DFT results

| Formula | Case | Functional | Remark | Infrared intensity per cell for polarization perpendicular to the surface [km/mol] |
|---|---|---|---|---|
| a-SiO2 (4.1 OH/nm²) | band of the antisymmetric Si-O stretch of O bonded to two Si (mixed with the rock of CH3 bonded to N; antisymmetric N-C stretch of CH3 bonded to N; one mode per cell) at the reacting site after the step O-H* + SiMe2(NMe2)2 → O-SiMe(NMe2)2* + CH4, 1.5 nm² cell | rev-vdW-DF2 | not checked against measurements; one small patch, and a learned potential made the glass; the product may have lower forms | 8.8 |